DFT results

Compound & System & Functional & S-As internuclear distance across the new bond in the optimized product structure [Å] & H-As internuclear distance across the new bond in the optimized product structure [Å] \\
\hline
clean GaAs(001)-c(4×4)β & reaction H2S(g) → SH* + H* (dissociative adsorption) at the two atoms of one dimer (bare As and bare As), the dimer is the middle one of its block, 1.28 nm² cell & r2SCAN+rVV10 & 2.35 & 1.51 \\